1. rhombohedral Al4C3, vacancy on the C sublattice (V(C)), 6c site (0, 0, 0.22): r2SCAN with HSE06 band edges (remark: further charges may be stable) transition level above valence band (+2/+1) 1.57 eV, transition level below conduction band (+2/+1) 0.59 eV, transition level above valence band (+1/0) 1.95 eV, transition level below conduction band (+1/0) 0.20 eV
2. calcium titanium oxide CaTi5O11 in Pnma, neutral vacancy on the Ti sublattice (V(Ti)), lattice site 8d, (x, y, z) = (0.23, 0.58, 0.5), μ_Ti at the Ti-rich limit: r2SCAN defect formation energy 13.2 eV